First-principles data

compound & symmetry & case & functional & remark & result & observed \\
\hline
wurtzite InSb & - & - & PBE+D3(BJ) & doubtful & VRH shear modulus G 17.45 GPa; aggregate Young's modulus Y (VRH) 45.92 GPa; c$_{11}$ 65.48 GPa; c$_{12}$ 35.25 GPa; c$_{13}$ 22.15 GPa; c$_{33}$ 84.02 GPa & InSb (zincblende, F-43m): shear modulus = 24.2 GPa (isotropic polycrystal average), Young's modulus = 61.9 GPa (isotropic polycrystal average) \\
ZrGe2SiO8 & Cmmm & +1.6% biaxial strain in the (001) plane & DFT (PBEsol) & - & low-frequency dielectric constant 74.0 & - \\
HfPbCSn & P3m1, no. 156 & - & DFT (PBEsol) & - & mean density of states in a window of roughly ±0.2 eV centred on E$_{F}$ 0.652 states/eV per atom & - \\
Ni$_{2}$V & I4/mmm, no. 139 & - & DFT (PBE) & - & D$_{calc}$ 7.999 g/cm³; mean nearest-neighbor separation 2.475 angstrom; cell parameter a 3.015 angstrom; c-axis lattice parameter 7.688 angstrom; mean bond length between the V site and its 10 nearest neighbours 2.497 angstrom & - \\